DFT results

Task: estimate the LAK on r2SCAN geometries result for a Ga atom (neighbours O at 1.84, 1.88, 1.99 and 2.22 Å; nearest metal Ga at 2.82 Å; 1.76 Å from the defect) at an O vacancy (charge +1; the missing O was bonded to 3 Ga; nearest metals Ga at 1.6 Å, Ga at 1.8 Å, Ga at 2.4 Å, Ga at 3.6 Å and Ga at 3.7 Å) in amorphous In-Ga-Zn oxide (In:Ga:Zn = 1:4:1) (remark: not checked against measurements; a learned potential made the glass; the isotropic part lacks core polarization; this form is never the stable one in HSE06).
Answer: isotropic ⁶⁹Ga hyperfine coupling 770 MHz, principal ⁶⁹Ga hyperfine value (smallest in size) 719 MHz, principal ⁶⁹Ga hyperfine value (middle in size) 724 MHz and principal ⁶⁹Ga hyperfine value (largest in size) 868 MHz